Boltzmann equation in the hybrid HSE06 predicts that magnesium zirconium trioxide (R3c, no. 161) (temperature: 300) has an average κ_L at 300 K (HSE06, BTE) of 10.30 W m-1 K-1, a lattice thermal conductivity along the least conductive direction at 300 K (BTE, HSE06) of 9.89 W m-1 K-1, a max/min LTC anisotropy at 300 K (DFT-HSE06 + BTE) of 1.12, a mode-averaged relative phonon linewidth ⟨Γ/ω⟩ (HSE06 + BTE, 300 K) of 1.57 % and an off-diagonal share of the lattice thermal conductivity at 300 K in an HSE06 BTE calculation of 3.72 %.